DFT results

lonsdaleite Ge by rSCAN (remark: doubtful: the gap is so narrow that the bands may be crossed or inverted) -> calculated bandgap energy 0.1 eV
K2CdSiSe4 (I-42m) by HSE06 (remark: without LO-TO splitting) -> highest-frequency Γ mode without LO–TO splitting 415 cm⁻¹